| Crystal | Space group | Case | Method | Specific surface energy [J m-2] |
|---|---|---|---|---|
| Sc2BiS(11-20) surface | R-3m | slab thickness = 3.8 Å | MACE-MPA-0 (machine-learned potential) | 0.66 |
| Nb2Ru(11-20) surface | P-3m1 | slab thickness = 4.5 Å | PET-OMAD-S (machine-learned potential) | 2.27 |